At the HSE level, W6PtAl (space group Pm-3) shows a Poisson's ratio (Hill average) of 0.274, a longitudinal speed of sound in a polycrystal of 5.398 km/s, a transverse speed of sound in a polycrystal of 3.013 km/s and an elastic Debye temperature of 401.4 K.
At the rev-vdW-DF2+SOC level, theta-manganese mononitride (space group I4/mmm) shows a density of states within about 0.4 eV of the Fermi level of 0.491 states/eV per atom, a largest spin moment on one atom of 3.109 μB and a largest orbital moment on one atom, in size of 0.003 μB. In experiments on MnN (θ, tetragonally distorted rocksalt, I4/mmm), the ordered moment is 3.3 μB (for Mn, 298 K, neutron powder diffraction).